| compound | case | functional | remark | result |
|---|---|---|---|---|
| the aqueous oxidation of the Si-Ge bond of Si(OSiH3)3-GeH3 (a cluster model of SiGe under its native oxide) by H2O2 | 3 further explicit waters, etchant at 1 mol/L, an alternative to the lowest path found, multistep oxidation | PBE0-D3(BJ)/SMD//B3LYP-D4 | this method missed its lab check; a structure keeps a stray imaginary mode; ωB97M-V's barriers for Ge and SiGe are far above those from measured etch rates | Δ‡G at 25 °C (greatest increase from the reactants or any preceding local minimum) 95.7 kJ mol⁻¹ |
| the aqueous cleavage of the Si-O bond of Si(OH)2F-OSi(OH)3 (a cluster model of SiO2) by OH⁻ with N(CH3)4⁺ | 3 further explicit waters, etchant at 1 mol/L, its parts already together, associative path | ωB97M-V/C-PCM//B3LYP-D4 | this method missed its lab check | Δ‡G at 25 °C (greatest increase from the reactants or any preceding local minimum) 47.9 kJ mol⁻¹; log10 of the reaction rate per bond in 1/s from the Eyring equation at 25 °C with the preassociated etchant complex at 1 M 4.4 |
| water attack facilitated by H3PO4(aq) on the SiN_x model cluster Si(NH2)2F-NHSiH3 with rupture of the Si–N bond | explicit solvation by 3 further H2O, 1 mol dm⁻³ etchant, by an associative mechanism | ωB97M-V/C-PCM//B3LYP-D4 | this method missed its lab check; probably overstates the barrier, as another protonated group would leave first; ωB97M-V's Si-N barriers are far below those from measured etch rates | Δ‡G at 25 °C (greatest increase from the reactants or any preceding local minimum, counting those off the path) 91.2 kJ mol⁻¹; lg(k/s⁻¹) per bond from Eyring theory at 25 °C and c(etchant) = 1 mol/L -3.2 |
| Si–N bond cleavage by aqueous OH⁻ in the silicon nitride cluster model Si(OH)3-NH2 | 1 further explicit water, etchant at 1 mol/L, associative path | r2SCAN-D4/SMD//B3LYP-D4 | this method missed its lab check; with so few waters the separated reactants lie too high, so the etchant seems too reactive; ωB97M-V's Si-N barriers are far below those from measured etch rates | Δ‡G at 25 °C (greatest increase from the reactants or any preceding local minimum) 47.9 kJ mol⁻¹; lg(k/s⁻¹) per bond from Eyring theory at 25 °C and c(etchant) = 1 mol/L 4.4 |